Calculated properties

We ran PBEsol on HSE06 geometries on Ge on Ga's site next to a vacancy of N in wurtzite GaN [P63mc] (charge +1, spin 1/2, about C3v symmetry, nucleus: Ga with 4 N at 1.94 to 1.97 Å, 3.23 Å from the atom with the most spin, mean of 3 alike) (remark: the isotropic part lacks core polarization) and found that its A_iso(⁶⁹Ga) is 41.5 MHz and its ⁶⁹Ga anisotropic hyperfine parameter b (A∥ = a + 2b) is 3.95 MHz.